r2SCAN+rVV10 run on C8H20N2O10 (P2_1/c) finished: N 2p PDOS per atom integrated over occupied states = 3.9, normalized first moment of the occupied N 2p projected density of states about the VBM = -6.76 eV
r²SCAN run on IrFe7 (I4/mmm) finished: bandwidth of hyperbolic dispersion = 0.00 eV, mean imaginary part of the interband dielectric function from 800 to 2500 nm = 46
r2SCAN+rVV10 run on InK5Br6 (C2/m) finished: Bader volume averaged over K sites = 21.9 Å³, Bader volume averaged over In sites = 32.4 Å³, Bader volume averaged over Br sites = 46.5 Å³
r²SCAN run on FePt5Cu2 (I4/mmm) finished: average Bader charge of Fe = 1.05 e, average Bader charge of Pt = -0.36 e, average Bader charge of Cu = 0.37 e
r²SCAN run on Zn6VMg (P4/mmm) finished: EFG tensor eigenvalue Vzz for Mg = 0.44 ×10²¹ V/m², Mg-site field-gradient asymmetry parameter = 0.02, magnitude of the Mg quadrupole coupling constant = 2.13 MHz, highest zero-field quadrupole resonance frequency of the Mg nuclei = 0.640 MHz, EFG tensor eigenvalue Vzz for V = -2.16 ×10²¹ V/m², V-site field-gradient asymmetry parameter = 0.97
r²SCAN run on Zn5Rh2Ba5 (C2/m) finished: average Bader charge of Ba = 1.12 e, average Bader charge of Rh = -1.23 e, average Bader charge of Zn = -0.63 e
r²SCAN run on AlPd6Ba2Ge (C2/m) finished: Bader volume averaged over Ba sites = 26.3 Å³, Bader volume averaged over Pd sites = 23.3 Å³, Bader volume averaged over Al sites = 8.9 Å³, Bader volume averaged over Ge sites = 17.8 Å³
r²SCAN run on AlCuNi (P6_3/mmc) finished: average Bader charge of Ni = -1.42 e, average Bader charge of Cu = -0.34 e, average Bader charge of Al = 1.77 e